Computed values

Q: What does r2SCAN give for YPdSb (P6₃mc)?
A: The field gradient Vzz (Y) is 1.60 ×10²¹ V/m², the field gradient's asymmetry (Y) is 0.00, the field gradient Vzz (Pd) is -0.64 ×10²¹ V/m², the field gradient's asymmetry (Pd) is 0.00, the quadrupole coupling size (Pd) is 10.2 MHz and the highest NQR line (Pd) is 3.06 MHz.

Q: What does r2SCAN give for MnCoAl5 (P4/mmm) (remark: metallic, and in good metals electrons carry most of the heat)?
A: The bulk over shear modulus is 1.52, the longitudinal sound speed is 7.14 km/s, the transverse sound speed is 4.23 km/s, the mean sound speed is 4.68 km/s, the Debye temperature is 569 K and the minimum lattice thermal conductivity is 1.4 W/(m K).

Q: What does r2SCAN give for YMg₂Ag₄Zn (R3̄m)?
A: The wavelength (dip in reflectance) is 510 nm and the reflectance (dip in reflectance) is 57 %.

Task: estimate the r2SCAN result for Rh₃Ir₂Pd (P4/mmm).
Answer: mean Bader basin volume (Rh) 13.5 Å³, mean Bader basin volume (Ir) 14.7 Å³ and mean Bader basin volume (Pd) 14.6 Å³